r2SCAN+rVV10 predicts that the ligand transfer F* + Ga(NMe2)3 → NMe2* + GaF(NMe2)2, which hands NMe2 to a top Hf atom (originally bonded to 5 F and 1 O) on amorphous HfO₂ with 6.7×10¹⁴ F atoms/cm² (1.19 nm² cell) (remark: one patch of a glass that a learned potential made; the product has a lower form; the surface is metastable, as it has a lower form) has a new N–Hf bond length in the product of 2.01 Å. rev-vdW-DF2//r2SCAN+rVV10 predicts that the reaction Zr(C2H5)3* + F* + Zn(C2H5)2(g) → Zr(C2H5)4* + ZnF(C2H5)(g) at a top Zr atom (originally bonded to 6 F) on β-ZrF4(100) (1.54 nm² cell) (remark: not checked against measurements) has a ligand uptake energy (negative = exothermic) of 2.53 eV. ωB97X-D3(BJ) predicts that the gas-phase oxidative addition MoCp2 + SiH4 → MoH(SiH3)Cp2 has a transition-state entropy at 298 K and 1 bar (relative to the separated reactants, triplet path) of -150.7 J/(mol K) and a zero-point contribution to the transition-state enthalpy (relative to the separated reactants, triplet path) of 7.8 kJ/mol. r2SCAN ΔSCF on r2SCAN+rVV10 geometries predicts that a C atom (bonded to 3 C and Ru; one of 2 alike) of intact adsorbed Ru(EtCp)2 on pristine Ir(111) (coverage 0.98 per nm²) (remark: its lab check passed, but had no case like this; partly dissociated, with a bond stretched by over 18%; at best metastable, as a reacted form is lower; the hole is probably overscreened in this small cell; a charge-transfer final state, so the main line may lie higher) has a C 1s BE (vs. E_F, one-point calibration to experiment) of 285.35 eV.